Computed values

When orthorhombic Hf2CoSrN4 (#63) is calculated with r2SCAN, the CBM effective mass is 1.00 mₑ.

We ran r2SCAN on monoclinic PuPtPb2O6 (#12) and found that its CBM effective mass is 9.80 mₑ.

We ran r2SCAN on orthorhombic PdLi2O2 (#71) and found that its CBM effective mass is 0.98 mₑ.

When orthorhombic NbCs2O4H (#36) is calculated with r2SCAN, the CBM effective mass is 0.58 mₑ.

When AgIn4GaSe8 (P-42m) is calculated with r2SCAN+rVV10, the CBM effective mass is 0.15 mₑ.

When monoclinic Ti2Lu2O7 (#4) is calculated with r2SCAN, the CBM effective mass is 5.50 mₑ.

When trigonal Y2H2BrCl3 (#156) is calculated with r2SCAN+rVV10, the CBM effective mass is 2.40 mₑ.

When triclinic Al3Sr2O6F (#2) is calculated with r2SCAN, the CBM effective mass is 0.45 mₑ.

When monoclinic ScCoCa2O6 (#14) is calculated with r2SCAN+U, the CBM effective mass is 2.50 mₑ.

When orthorhombic RbH3Te (#58) is calculated with r2SCAN, the CBM effective mass is 0.31 mₑ.

We ran r2SCAN+U on rhombohedral VIn2NaF6 (#166) and found that its CBM effective mass is 16.00 mₑ.

We ran r2SCAN+rVV10 on CsKAuP (P21/m) and found that its CBM effective mass is 0.35 mₑ.